Simulation summary

Calculations on LiPdCdIn (F-43m) with r2SCAN yield a total magnetic moment per atom of 0.0 μB/atom.

Calculations on NbOBr2 (niobium oxydibromide) (#5) (gap: HSE06, wavelength: 589, thickness: 500) with an independent-particle absorption spectrum (r2SCAN, shifted to HSE06's gap) yield a calculated optical absorption edge minus bandgap of 0.33 eV, a linear absorption coefficient at a wavelength of 589 nm of 1.30 per μm and a photovoltaic efficiency limit for an absorber thickness of 500 nm of 12.4 %.

With r2SCAN, we obtain for HfAl2 (#227) a total magnetic moment per atom of 0.0 μB/atom.

With r2SCAN+rVV10, we obtain for LiBeP (#129) a crystallographic density D_x of 1.95 g cm⁻³, a decomposition energy (negative if stable) of 37 meV atom⁻¹ and an E_coh per atom of 3.64 eV/atom. Experimentally, it has a density of 1.98 g/cm³ (anti-PbFCl type).

Calculations on BiCuTe2 (#166) with HSE06 yield a total magnetic moment per atom of 0.0 μB/atom.

With HSE06, we obtain for Sb3O4Cl (#13) a calculated smallest direct gap of 4.03 eV.

Calculations on NaCu2S2 (P-3m1) with PBEsol yield a logarithmically averaged phonon energy ħω_log of 13.8 meV and a twice the first moment of the Eliashberg function α²F(ω) of 112 meV².

Calculations on ZrCu4Al (F-43m) with PBE yield a total magnetic moment per atom of 0.0 μB/atom.